Calculations on Sr2ZnAsSb (Cmc21) with PET-OMat-S+D3(BJ) (machine-learned potential) yield a volume of 29 Å³/atom.

Calculations on TiCoAs (Pnma) with GGA-PBEsol yield a volume of 13 Å³/atom.

With r2SCAN meta-GGA, we obtain for Li2RaSiS4 (I-42m) a volume of 23 Å³/atom.

Calculations on GaAlSbP (Pm) with DFT-LDA yield a volume of 24 Å³/atom.

With HSE06 hybrid DFT, we obtain for AgIBr2 (C2/m) a volume of 34 Å³/atom.

Calculations on CsRb2Mg12As9 (Cmmm) with HSE06 hybrid DFT yield a volume of 27 Å³/atom.

With HSE06 hybrid DFT, we obtain for Y4Cu4O4Se3S (I4mm) a volume of 16 Å³/atom.

With r2SCAN+D3(BJ), we obtain for BiSb5Se9 (Cm) a volume of 27 Å³/atom.